DFT results

F segregated at the Σ7 (321)[-111] symmetric tilt grain boundary in fcc Ir, one impurity atom per 0.83 nm² by DFT-r2SCAN (remark: this method missed its lab check) -> solute segregation energy to the lowest-energy site from a substitutional site in bulk Ir (negative if bound) -1.66 eV